Computed values

clean ruthenium (0001) surface, tris(acetylacetonato)ruthenium adsorbed on a full inhibitor layer of (dimethylamino)trimethylsilane (bound by SiMe3(NMe2) → SiC5H14N* + ½ H2; 1.9 per nm²), less one molecule per cell,, surface cell area 1.57 nm²; optB88-vdW//r²SCAN+rVV10 (remark: not checked against measurements); molecular adsorption energy, E(surface + molecule) − E(surface) − E(molecule) -1.12 eV
bare Cu(111), reaction Cu(dmap)2 → C10H23CuN2O2* + H* (by C-H scission; Cu(dmap)2 = bis(1-dimethylamino-2-propoxo)copper), 1.48 nm² cell; rev-vdW-DF2//r²SCAN+rVV10 (remark: r2SCAN+rVV10 missed its lab check on barriers; a lower, reacted state exists); E_a from the adsorbed state 0.96 eV
bare TiN(100), reaction [C3H4F3S]* + Ru(tmm)(CO)3 → [C3H4F3S]Ru(tmm)(CO)2* + CO (Ru(tmm)(CO)3 = tricarbonyl(trimethylenemethane)ruthenium) at a full inhibitor layer of CF3C2H4SH (bound by CF3C2H4SH → C3H4SF3* + ½ H2; 5.6 per nm²), 1.78 nm² cell, gas at 10 Pa; transition-state theory on rev-vdW-DF2//r²SCAN+rVV10 (remark: not checked against measurements; from a constrained structure, not a true saddle; with estimated vibrations); Arrhenius activation energy for reaction from the adsorbed state (250 °C) 8.39 eV; log10[k(250 °C)/s⁻¹] for the adsorbed precursor state reacting -69.5; log10 of the reactive sticking coefficient at 250 °C -86.0
α-cristobalite SiO2(101) with 4.9 single silanols per nm², reaction O-H* + Ru(PhEt)(Et-chd) → O-Ru(Et-chd)(PhEt·H)* (Ru(PhEt)(Et-chd) = (1-ethyl-1,4-cyclohexadiene)(ethylbenzene)ruthenium), 1.63 nm² cell, gas at 10 Pa; transition-state theory on HSE06-D3(BJ)//r²SCAN+rVV10 (remark: r2SCAN+rVV10 missed its lab check on sticking probabilities; a lower path may exist; the product can fall back, so it assumes a further step that takes 1 s; with estimated vibrations); log10 of the net turnover frequency in s⁻¹ at 150 °C, neglecting competing reactions -14.9; log10 of the net turnover frequency in s⁻¹ at 250 °C, neglecting competing reactions -14.9; log10 of the net turnover frequency in s⁻¹ at 350 °C, neglecting competing reactions -15.0; log10 of the net turnover frequency in s⁻¹ at 450 °C, neglecting competing reactions -15.1
amorphous HfO2 surface with an OH density of 6.7 nm⁻², reaction O-H* + HfCpCl3 → O-Hf(C5H5)Cl2* + HCl (HfCpCl3 = trichloro(cyclopentadienyl)hafnium) at a full inhibitor layer of acetylacetone (enol) (bound by Hacac + OH* → C5H7O2* + H2O; 3.3 per nm²), cell footprint 1.19 nm², gas pressure set to 10 Pa; transition-state theory on HSE06-D3(BJ)//r²SCAN+rVV10 (remark: not checked against measurements; a surface atom is drawn up, over an unknown barrier; an unconfirmed saddle; one patch of a glass that a learned potential made; with estimated vibrations); log10 of the net turnover frequency in s⁻¹ at 150 °C, neglecting competing reactions -21.4; log10 of the net turnover frequency in s⁻¹ at 250 °C, neglecting competing reactions -17.9; log10 of the net turnover frequency in s⁻¹ at 350 °C, neglecting competing reactions -15.5
hydroxylated monoclinic ZrO2(-111), with 4.5 bridging OH per nm², carrying the product of O-H* + RuCpEt(CO)2 → O-RuEt(CO)2* + CpH, H2 adsorbed, cell footprint 1.33 nm², gas pressure set to 10 Pa; transition-state theory on HSE06-D3(BJ)//r²SCAN+rVV10 (remark: not checked against measurements; the reference surface relaxed to a lower form); log10(equilibrium coverage) of the molecularly adsorbed species at 250 °C, as a fraction of sites and with reactions neglected -7.2
amorphous Al2O3 with 7.2 OH per nm², reaction O-H* + AlMe2(OiPr) → O-AlMe2* + iPrOH (AlMe2(OiPr) = isopropoxodimethylaluminium) at a full inhibitor layer of aniline (bound by aniline + OH* → C6H6N* + H2O; 4.5 per nm²), less one molecule per cell,, 1.11 nm² cell, gas at 10 Pa; transition-state theory on HSE06-D3(BJ)//r²SCAN+rVV10 (remark: not checked against measurements; from a constrained structure, not a true saddle; one patch of a glass that a learned potential made; the slab has a lower form; the top may be a constrained point on the way into the layer; with estimated vibrations); log10 of the net turnover frequency in s⁻¹ at 150 °C, neglecting competing reactions -8.7; log10 of the net turnover frequency in s⁻¹ at 250 °C, neglecting competing reactions -8.1; log10 of the net turnover frequency in s⁻¹ at 350 °C, neglecting competing reactions -7.8
clean cobalt (0001) surface, reaction HfCp2Cl2 → Hf(C5H5)2Cl* + Cl* (HfCp2Cl2 = dichlorobis(cyclopentadienyl)hafnium), surface cell area 0.84 nm²; r²SCAN+rVV10 (remark: this method missed its lab check on barriers; a higher saddle may lie on the way; crowded by its periodic images); apparent barrier (transition state vs. separated reactants) -1.66 eV
bare Mo(110), reaction Ru(acac)2(CO)2 → Ru(acac)(CO)2* + acac* (Ru(acac)2(CO)2 = bis(acetylacetonato)dicarbonylruthenium), 1.54 nm² cell, gas at 10 Pa; transition-state theory on r²SCAN+rVV10 (remark: this method missed its lab check on sticking probabilities; a higher saddle may lie on the way; a lower path may exist; a structure isn't fully relaxed; an unconfirmed saddle; the adsorbed molecule has a nearly broken bond; the saddle may be that of another motion; with estimated vibrations); log10 of the net turnover frequency in s⁻¹ at 150 °C, neglecting competing reactions 4.1; log10 of the net turnover frequency in s⁻¹ at 250 °C, neglecting competing reactions 4.1; log10 of the net turnover frequency in s⁻¹ at 350 °C, neglecting competing reactions 4.0; log10 of the net turnover frequency in s⁻¹ at 450 °C, neglecting competing reactions 3.9
amorphous MoO3 with 4.1 OH per nm² (a model of molybdenum's native oxide), reaction O-H* + HfCl4 → O-HfCl3* + HCl at a full inhibitor layer of pyridine (bound by pyridine → C5H4N* + H*; 2.0 per nm²), 1.46 nm² cell; r²SCAN+rVV10 (remark: not checked against measurements; from a constrained structure, not a true saddle; its electronic state is in doubt; one patch of a glass that a learned potential made); apparent barrier (transition state vs. separated reactants) -1.19 eV; E_a from the adsorbed state 0.82 eV; inhibitor-induced shift in transition-state energy (inhibited minus uninhibited surface, each at its best site) -0.52 eV
amorphous WO3 with 4.1 OH per nm² (a model of tungsten's native oxide), reaction O-[C6H11]* + MoO2Cl2 → O-MoOCl2(O[C6H11])* at a full inhibitor layer of 3-hexyne (bound by hexyne + H* → C6H11*; 2.7 per nm²), less one molecule per cell,, 1.46 nm² cell, gas at 10 Pa; transition-state theory on r²SCAN+rVV10 (remark: not checked against measurements; one patch of a glass that a learned potential made; with estimated vibrations); log10 of the pre-exponential factor for the reaction from the adsorbed state in s⁻¹ at 400 °C 12.0; log10[k(400 °C)/s⁻¹] for the adsorbed precursor state reacting -1.5
W(110), with half a layer of O in threefold hollows (2×1), reaction Hf(NMe2)4 → C8H23HfN4* + H* (by C-H scission, on the surface's metal atoms; Hf(NMe2)4 = tetrakis(dimethylamido)hafnium) at a full inhibitor layer of aniline (bound by aniline → C6H6N* + ½ H2; 3.5 per nm²), less one molecule per cell,, 1.70 nm² cell; r²SCAN+rVV10 (remark: not checked against measurements; a product has no bond to the surface, and might desorb); ΔE_rxn (separated reactants → adsorbed products) -0.88 eV
hydroxylated hexagonal La2O3(0001), with 10.0 OH per nm², reaction HfCl4 → HfCl3* + Cl* at a full inhibitor layer of butanethiol (bound by BuSH + OH* → C4H9S* + H2O; 5.8 per nm²), less one molecule per cell,, 1.20 nm² cell; optB88-vdW//r²SCAN+rVV10 (remark: not checked against measurements; other bonds change too; the inhibitors move aside, over an unknown barrier; the slab has a lower form; the surface has many forms, and lower ones may exist; the top may be a constrained point on the way into the layer); apparent barrier (transition state vs. separated reactants) -0.13 eV; inhibitor-induced shift in transition-state energy (inhibited minus uninhibited surface, each at its best site) 2.78 eV
MoO2Br2-reacted AlN(0001) (N-H* → N-MoO2Br*, HBr byproduct) with an initial termination of NH2 on 3/4 and NH3 on 1/4 of the top Al sites, reaction MoO2Br* + H2 → MoHO2* + HBr, surface cell area 1.00 nm²; optB88-vdW//r²SCAN+rVV10 (remark: not checked against measurements; the polar slab has an unscreened field; the precursor's own reaction is doubtful); E(separated products) − E(separated reactants) 1.51 eV
disordered RuO2 on Ru(0001) with an OH density of 3.8 nm⁻² (ruthenium native-oxide model), reaction O-H* + Ru(acac)3 → O-Ru(acac)2* + Hacac (Ru(acac)3 = tris(acetylacetonato)ruthenium), cell footprint 1.57 nm², gas pressure set to 10 Pa; transition-state theory on optB88-vdW//r²SCAN+rVV10 (remark: r2SCAN+rVV10 missed its lab check on sticking probabilities; its electronic state is in doubt; one patch of a glass that a learned potential made); log10 of the net turnover frequency in s⁻¹ at 150 °C, neglecting competing reactions -0.1; log10 of the net turnover frequency in s⁻¹ at 250 °C, neglecting competing reactions 1.4; log10 of the net turnover frequency in s⁻¹ at 350 °C, neglecting competing reactions 0.5; log10 of the net turnover frequency in s⁻¹ at 450 °C, neglecting competing reactions -0.2
amorphous Si3N4 with F and NH surface densities of 4.3 and 4.3 nm⁻², respectively, bis(cyclopentadienyl)ruthenium adsorbed, surface cell area 1.16 nm²; HSE06-D3(BJ)//r²SCAN+rVV10 (remark: not checked against measurements; one patch of a glass that a learned potential made; the slab has a lower form); molecular adsorption energy, E(surface + molecule) − E(surface) − E(molecule) -0.78 eV
rutile SnO2(110) terminated by 4.7 terminal and 4.7 bridging OH groups per nm², HfCl4 adsorbed, surface cell area 1.29 nm²; r²SCAN+rVV10 (remark: sensitive to the slab's thickness); d_min(Hf_molecule–O_surface) 2.20 Å; d_min(Cl_molecule–H_surface) 2.04 Å; largest Hf-Cl bond stretch on adsorption 9 %; adsorbate net charge from Bader analysis -0.05 e
H-terminated Si(110) (one H per top-layer Si atom), reaction Si-H* + Hf(NEtMe)4 → Si-NEtMe* + HfH(NEtMe)3 (Hf(NEtMe)4 = tetrakis(ethylmethylamido)hafnium), surface cell area 1.25 nm²; ωB97M-V//r²SCAN+rVV10 (remark: not checked against measurements); E(separated products) − E(separated reactants) 0.56 eV